{"compound": "Sn3Te2Se", "space_group": "P-3m1", "method": "r²SCAN+rVV10", "K_0 [GPa]": 50}
{"compound": "Cu2ZnSiSe4", "space_group": "Pmn21", "method": "r2SCAN meta-GGA", "K_0 [GPa]": 71}
{"compound": "CsNO3", "space_group": "Pmmn", "method": "r2SCAN meta-GGA", "K_0 [GPa]": 20, "experiment": "CsNO3 (P31): bulk modulus 19.2 GPa"}
{"compound": "Tl2ZnSnTe4", "space_group": "I-42m", "method": "r2SCAN meta-GGA", "K_0 [GPa]": 24}